Simulation summary

Ga1 In2 P3 (No. 119); MACE-MPA-0 (machine-learned potential); mean atomic volume 25 Å3/atom
MnZnS2 (Cm), +2% biaxial strain in the (010) plane; PET-OMat-S (machine-learned potential); mean atomic volume 22 Å3/atom